crystal & space group & case & method & remark & result \\
\hline
La2AlSi & #38 & - & DFT (r2SCAN) & - & formation enthalpy -0.65 eV atom⁻¹ \\
Ru2CoNiSi4 & #65 & biaxial ε∥ = +0.5%, (010) plane & DFT (r2SCAN) & - & E(ε) − E(0) 0.406 meV atom⁻¹; average in-plane stress (σxx + σyy)/2 (tensile > 0) 1.172 GPa \\
MnWB & P4/mbm & on the lattice of MoWB & hybrid DFT (HSE06) & doubtful & c44 96.58 GPa; ν_VRH 0.174; longitudinal sound velocity vl (polycrystalline) 5.612 km s⁻¹; polycrystalline shear wave velocity 3.527 km s⁻¹; Debye temperature from elastic constants 503.9 K \\
Cs3NbO4 & #44 & biaxial ε∥ = +0.75%, (001) plane & vdW-DF & - & E(ε) − E(0) 0.413 meV atom⁻¹; average in-plane stress (σxx + σyy)/2 (tensile > 0) 0.307 GPa \\
Ni3Pd3Ga2 & Pmmm & - & DFT (PBEsol) & - & bulk elastic modulus 194 GPa \\
MgZn6S6Se & R3m & +2% biaxial strain in the (0001) plane, other dimensions held & DFT (PBEsol) & - & mh* (harmonic average over directions) 0.421 m₀; E(ε) − E(0) 7.779 meV atom⁻¹; average in-plane stress (σxx + σyy)/2 (tensile > 0) 3.184 GPa \\
K2CaI4 & #139 & - & DFT (PBEsol) & - & calculated direct gap Eg,dir 3.577 eV \\
FeRhPdGa & #216 & - & PBEsol+DMFT & - & calculated band gap 0.00 eV \\
La2Pt4InPb3 & #115 & - & AM05 & - & calculated band gap 0.00 eV \\
tetragonal CHN & #107 & at 2 GPa & r²SCAN+D3(BJ) & - & calculated direct gap Eg,dir 6.643 eV \\
Ba3As2S8 & #164 & - & DFT (PBEsol) & - & arithmetic mean of the Voigt and Reuss shear moduli 17.63 GPa; E_VRH 45.64 GPa; c11 57.84 GPa; c12 31.01 GPa; c13 14.29 GPa \\
CaIn2SnO6 & #148 & - & DFT (LDA) & - & electron effective mass m* 0.31 m₀ \\